DFT results

Calculations on a two-dimensional crystal of Hf3SnSe8 (space group P2/m) (1 monolayer) with rev-vdW-DF2 (remark: doubtful: it includes the strain energy of another functional's geometry) yield an E_form of -0.99 eV atom⁻¹.

Calculations on PdNi4 (110) (space group I4/mmm) (9.0 Å thin film) with HSE06 hybrid DFT (remark: doubtful: it includes the strain energy of another functional's geometry) yield a γ_surf of 1.26 J/m^2.

With r2SCAN meta-GGA, we obtain for SrAg2Al2 (space group P4/nmm) (remark: doubtful: the k-mesh, or the interpolation on it, may be too coarse) a lattice parameter a of 4.466 angstrom and a cell parameter along the c axis of 11.03 angstrom.

With MACE-MPA-0 (machine-learned potential), we obtain for a P-on-Mg substitution (P_Mg) in NiAs-type MgTe (site fraction 1/24) a substitution energy E_sub of 2.92 eV.

With HISS, we obtain for the (100) surface of CdSnWO6 (space group P42nm) (9.7 Å film) a computed bandgap energy of 4.57 eV.

With r2SCAN meta-GGA, we obtain for a Ni-on-Mg substitution (Ni_Mg) in MgVO3 (space group Cmcm) (site fraction 1/6) a substitution energy E_sub of 4.15 eV.

With DFT (PBEsol), we obtain for Ag substituting for Pd (next to 6 Pd, 1 Pt and 5 Sb) in PtPd3Sb (space group C2/m) (1 in 18) an electronic density of states near the Fermi level (within about 0.4 eV) of 0.653 states/eV per atom.

With DFT (PBEsol), we obtain for Ru3CoNi2 (010) (space group Cm) (3.9 Å thin film) a γ_surf of 3.06 J/m^2.